1. SrTiPt (P4/nmm), on the lattice of SrHfPt: r2SCAN electrical resistivity at 300 K 38 μΩ-cm
2. titanium tantalum niobium germanide TiTaNb$_{2}$Ge$_{2}$ (#99): LDA DOS within ~0.2 eV of E$_{F}$ 0.504 states/eV per atom
3. S$_{3}$SbY$_{4}$ (#65): r2SCAN ΔH$_{f}$ -2.0 eV per atom
4. cesium rubidium rhodium fluoride Cs$_{2}$RbRhF$_{6}$ (#148), +1.5% shear strain between [11-20] and [0001]: r2SCAN directionally averaged long-wavelength refractive index 1.552